Simulation summary

compound	system	theory	remark	result
single O-for-Ti substitution 1.8 Å under the terminating Si plane of C54 TiSi2(111)	c > b > a cell setting, O does not stay on the site when relaxed	rev-vdW-DF2	the clean surface is partly reconstructed; metastable, as the impurity lies over 1 eV lower away from the site	z(O) − z(top atoms of clean surface) -2.12 Å; O off-centering distance 1.46 Å; shortest O–Si distance 1.78 Å; shortest O–Ti distance 2.11 Å; Bader charge of the oxygen atom -1.56 e; maximum host-atom displacement 0.35 Å
short-circuited Cu(111)/wurtzite Al0.86Sc0.14N(0001)/Cu(111) capacitor	8 cation layers thick, ordered alloy with minority cations in zigzag chains, fcc Cu strained to match the film, abrupt interfaces, single domain	RPBE on r2SCAN+rVV10 geometries	not checked against measurements	electric field across the film thickness (negative when opposing the polarisation) -0.5 MV/cm
potassium interstitial in amorphous WO3	q = +1 e, averaged over the simulation cells	DFT-r2SCAN	a learned potential made the glass	Bader charge of K at the migration saddle point 0.94 e; M_tot at the migration TS 0 μ_B; nearest-neighbour distance of K at the migration saddle point 2.60 Å; strain energy of the glass at the transition state of migration 0.28 eV
ceria (CeO2)	Nb at the Ce position	DFT-r2SCAN	this charge state isn't settled	Bader charge of the Nb atom in charge state +2 2.84 e
pre-reaction complex of the gas-phase addition MoO2Br2 + NH3 → Mo(NH2O)(OH)Br2	singlet state	ωB97X-D3(BJ)	-	H–N separation for the bond that undergoes scission in the reaction 1.02 Å; Mayer bond order (MBO) of the H–N bond cleaved during the reaction 0.96; separation of the hydrogen and oxygen atoms between which the reaction forms a bond 2.81 Å; MBO(H–O) for the bond formed during the reaction 0.00; separation of the nitrogen and oxygen atoms between which the reaction forms a bond 2.69 Å; MBO(N–O) for the bond formed during the reaction 0.00
C at the (310)[001] Σ5 STGB of bcc Mo	interstitial solute, areal density 3.19 nm⁻²	DFT-r2SCAN	the solute changed the boundary's structure	minimum C–Mo separation 2.22 Å; q_Bader(C solute) -1.52 e; normal expansion relative to the clean grain boundary 0.09 Å
gaseous Ni(CH2CHCH2)Cp	-	ωB97X-D3(BJ)	-	dipole moment 0.98 D
amorphous InGaZnO4 (a-InGaZnO4)	O atom (bonded to 1 In and 2 Ga; 2.88 Å from the defect) at an O vacancy (charge +2; the missing O was bonded to 2 In and 1 Ga; nearest metals Ga at 2.1 Å, In at 2.5 Å, In at 2.5 Å, Ga at 2.6 Å and Ga at 3.3 Å)	DFT-r2SCAN	such values missed their lab check; a learned potential made the glass	¹⁷O quadrupole coupling constant (C_Q) 4.25 MHz; asymmetry parameter η of the electric field gradient tensor 0.32
Ru substituting for Al at the Σ3 (111)[1-10] symmetric tilt grain boundary in CsCl-type RuAl	6.49 solute atoms per nm²	DFT-r2SCAN	-	minimum Ru–Ru separation 2.71 Å; minimum Ru–Al separation 3.14 Å; q_Bader(Ru solute) 0.00 e; normal expansion relative to the clean grain boundary 0.15 Å
amorphous multicomponent oxide with In, Ga and Zn cations in a mole ratio of 4:2:3	Zn atom (bonded to 4 O; 2.78 Å from the defect) at interstitial H (charge -1; as a hydroxyl; nearest metals In at 2.6 Å, In at 2.8 Å, Zn at 2.8 Å, In at 2.9 Å and Zn at 3.0 Å)	DFT-r2SCAN	not checked against measurements; a learned potential made the glass; it may ionize in a larger cell; metals trap two of the electrons, and in HSE06 such forms are almost never as stable as charge +1; without the cell's charged background, about 0.2 eV higher per unit of positive charge; with the core hole its sign may differ	initial-state Zn 1s core-level binding energy shift relative to the Zn average in the defect-free film -0.02 eV; initial-state contribution to the Zn 1s binding energy shift, referenced to the same atom with no defect present -0.31 eV
SiO2 on Si3N4	N atom (bonded to 3 Si at 1.73 to 1.80 Å; 6.7 Å into the amorphous Si3N4 from the interface) in a stack	HSE06 ΔSCF	atoms' shifts narrowly missed their lab check; one small model of the interface	N 1s CLS vs. mean BE inside a-Si3N4 0.18 eV
the gas-phase reaction SiI3OCH(CH2N(CH3)2)(CH3) → SiI2OCH(CH2N(CH3)2)(CH3) + I	-	a collision-limit estimate on ωB97M-V//PBE0-D3(BJ) with Lindemann falloff	not checked against measurements	log k upper limit (base 10, k in s⁻¹) at 300 °C and 100 Pa N2 -5.6
rock-salt MgO	H interstitial neighboring Li at the Mg position, lowest-energy structure taken separately for each charge	DFT-HSE06	not checked against measurements	V_rel (q = 0) 2.1 Å3; min. slope of formation energy vs. (001) biaxial tensile strain across orientational variants of the defect, charge 0 -38 meV/%; biaxial strain coefficient of the defect formation energy ((001) plane, tensile positive), highest value over all orientations, charge state 0 -23 meV/%; rate of change of the formation energy with uniaxial-stress tensile strain along [110], q = 0, lowest value over orientations -53 meV/%; strain derivative of the defect formation energy for uniaxial stress along [110] (tensile strain positive), charge state 0, maximum over defect orientations 17 meV/%
gas-phase oxidative addition Ru(PhEt) + CH3OH → RuH(CH3O)(PhEt)	PhEt: ethylbenzene	ωB97M-V//ωB97X-D3(BJ) (ωB97X-V for some structures)	this method missed its lab check on activation energies	activation enthalpy ΔH‡ at 298 K for the singlet pathway from isolated reactants -1.3 kJ mol⁻¹
H-covered Ge(001)-2×1, strained by −3.0% in its plane	reaction H* + H* → H2(g) (recombinative desorption) at neighbouring atoms of two dimers in one row (Ge-H and Ge-H), cell cross-section 2.41 nm² parallel to the surface	transition-state theory on r2SCAN+rVV10	this method missed its lab check on barriers	log10 of the rate constant in s⁻¹ at 300 °C 0.1; log10 of the rate constant in s⁻¹ at 400 °C 2.3; log10 of the rate constant in s⁻¹ at 500 °C 3.9
free pair of neutral nitrogen and bromine atoms	lowest-energy electronic solution found, vs. two non-interacting atoms	scalar-relativistic CCSD(T)	not checked against measurements	energy relative to the separated atoms at R = 0.125 Å 11491.4 eV; energy relative to the separated atoms at R = 0.15 Å 8270.4 eV; energy relative to the separated atoms at R = 0.2 Å 4750.2 eV; energy relative to the separated atoms at R = 0.25 Å 3046.6 eV; energy relative to the separated atoms at R = 0.4 Å 991.5 eV; energy relative to the separated atoms at R = 0.45 Å 713.5 eV
an O vacancy near the interface of amorphous Hf0.5Zr0.5O2 on amorphous SiO2	0.3 Å into the amorphous Hf0.5Zr0.5O2 from interface 1, at a site bonded to 1 Si + 1 Zr, Fermi level at the VBM of amorphous Hf0.5Zr0.5O2, against O2 molecules	DFT-HSE06	one site in one model; a lower structure may be missing; not checked against measurements	E^f (q = +2) -1.13 eV
adsorbed layer of B atoms on Ru(10-15)	1.35 nm² of surface per periodic cell	rev-vdW-DF2	the surface itself rearranges	WF at 14.8 per nm² 5.32 eV; average net Bader charge on each adsorbate at 14.8 nm^-2 -0.07 e; WF at 23.6 per nm² 5.26 eV; average net Bader charge on each adsorbate at 23.6 nm^-2 -0.06 e
Si0.5Ge0.5(100)(2×1) with one H per dimer atom, after H-to-Cl exchange of 0.8 H/nm²	reaction H(surface) + HCl(g) → Cl(surface) + H2(g), simulation cell with a 1.23 nm² cross-section parallel to the surface	RPBE//r2SCAN+rVV10	r2SCAN+rVV10 missed its lab check on metals; one random arrangement of the alloy	integral reaction energy at this coverage, averaged from zero coverage -0.66 eV
gas-phase dissociative ionization e⁻ + ZnCp2 → ZnCp⁺ + Cp + 2 e⁻	-	r2SCAN-D4//ωB97X-D3(BJ)	not checked against measurements	thermodynamic threshold energy at 0 K 10.12 eV
4H-SiC	N interstitial neighboring P at the C position, 4H polytype, charge 0, C1 symmetry, local vibrational mode: the 2nd highest of 2 found about its light atoms	DFT-r2SCAN	may lie within the host's longitudinal optical band	fraction of the mode's kinetic energy on a C atom 1.43 Å from the defect's N atom 0.32; fractional contribution of the defect's nitrogen atom to the kinetic energy of the mode 0.19; fractional contribution to the mode kinetic energy from a C atom in the neighbourhood of the defect 0.12; fraction of the mode's kinetic energy on a Si atom 1.64 Å from the defect's N atom 0.10; fraction of the mode's kinetic energy on a Si atom 2.06 Å from the defect's N atom 0.03
clean NiSi(010) (Pnma setting, b the shortest axis)	surface Si atom (bonded to 4 Ni and Si, and to Si of the adsorbate; 0.1 Å above the adsorbate-free surface's top heavy atom; one of 2 alike) beside reacted SiH3 (split into SiH2 (on Ni and Si) and H (on Si)), θ = 0.89 nm⁻²	r2SCAN on r2SCAN+rVV10 geometries	the thin slab distorts; the surface is metastable, as it has a lower form; other products may be lower	Bader effective charge of silicon in the ground state 0.32 e; Bader charge of Si with the core hole (hole charge included) -0.71 e; initial-state Si 2p3/2 CLS range over like atoms (max − min) 0.14 eV
H–Si(110) (one Si–H bond per surface Si)	band of the bend of SiH bonded to three Si (24 modes per cell), cell covering 1.3 square nanometres	DFT-PBEsol	-	intensity-weighted band centre (harmonic) 589 cm⁻¹
amorphous SiO2 with 4.1 OH per nm², carrying the product of Ru(chd)(CO)3 → Ru(chd)(CO)2* + CO	reaction Ru(chd)(CO)2* + H2 → Ru(chd)(CO)(H2)* + CO (with the co-reactant's H-H bond parted), in-plane cell area 1.45 nm², pressure of the gas 10 Pa	transition-state theory on ωB97M-V//r2SCAN+rVV10	not checked against measurements; a higher saddle may lie on the way; one patch of a glass that a learned potential made; the precursor's own reaction is doubtful; the slab has a lower form	log10 of the net turnover frequency in s⁻¹ at 150 °C, neglecting competing reactions -10.9; log10 of the net turnover frequency in s⁻¹ at 250 °C, neglecting competing reactions -8.1; log10 of the net turnover frequency in s⁻¹ at 350 °C, neglecting competing reactions -6.3; log10 of the net turnover frequency in s⁻¹ at 450 °C, neglecting competing reactions -5.0
P63mc phase of ZnO incorporating 2.6×10²¹ Hf atoms per cm³ in place of 6.25% of its Zn atoms	neutral dopants in a periodic supercell, undoped r2SCAN lattice parameters	DFT-r2SCAN	not checked against measurements	SOC-induced change in EF − E_CBM (undoped host, rigid-band approximation, same electron concentration) 0.001 eV
clean W(100)	one impact of a neutral 25 eV He atom, incident along the normal, on a line that passes 0.81 Å from W at the top and 1.67 Å from W 1.5 Å below the top, slab at 0 K, at the moment of the greatest force on the projectile	PBEsol on r2SCAN geometries	not checked against measurements; one trajectory, not a mean	system potential energy measured from that of the unperturbed target and the free projectile 21.02 eV
gas-phase dissociative ionization e⁻ + C5Me5 → C9H12⁺ (SMILES CC1=C(C)C(C)=C(C)[C]1) + CH3 + 2 e⁻	parent molecule: pentamethylcyclopentadienyl radical	CCSD(T)//ωB97X-D3(BJ)	not checked against measurements; a ground state's spin is unsure	thermodynamic threshold energy at 0 K 11.78 eV
one added water molecule (whole or as two hydroxyls) in amorphous In-Ga oxide (In:Ga = 1:2)	at a site beside a void where it rests at charge 0 as two hydroxyls, with O bonded to In at 2.12 Å, In at 2.17 Å, and O bonded to Ga at 1.93 Å, In at 2.19 Å, Fermi level at the conduction band minimum, against water vapour	DFT-r2SCAN	a learned potential made the glass; not checked against measurements, and a related check on crystals missed; without dispersion; one site in one model	defect formation energy E^f[X^q] for q = 0 -0.91 eV
gas-phase dissociation Ga(O2CH)2⁻ (rearranged) → Ga(O2CH)⁻ (rearranged) + O2CH	-	ωB97M-V//ωB97X-D3(BJ)	not checked against measurements	dissociation energy at 0 K 4.95 eV
clean NiAl(110) surface	surface Ni atom (bonded to H, 6 Al and 4 Ni, and to Si of the adsorbate; level with the adsorbate-free surface's top heavy atom) beside reacted SiH3Cl (split into SiH3 (on Ni) and Cl (on Al and Ni)), θ = 1.08 nm⁻²	r2SCAN ΔSCF on r2SCAN+rVV10 geometries	its lab check passed, but had no case like this; other products may be lower	Ni 2p3/2 XPS peak position on a Fermi-referenced binding-energy scale calibrated with one measured line 853.12 eV; Ni 2p3/2 binding energy shift relative to the substrate peak 0.24 eV; Ni 2p3/2 XPS shift due to initial-state effects, measured from the substrate's own peak 0.29 eV; final-state contribution to the Ni 2p3/2 core-level shift relative to the substrate peak -0.05 eV
Si(OEt)4 adsorbed on bare monoclinic HfO2(-111)	molecularly adsorbed at 0.76 per nm²	rev-vdW-DF2//r2SCAN+rVV10	not checked against measurements	Ead (negative values indicate attraction to the surface) -2.81 eV
O vacancy with one extra N atom near the interface between (001)-oriented bixbyite In2O3 and an amorphous Al2O3 overlayer	5.2 Å into the a-Al2O3 from interface 1	DFT-HSE06	one site in one model; a metastable level; this method missed its lab check	thermodynamic charge transition level ε(0/-1) above the valence-band maximum of bixbyite In2O3 2.43 eV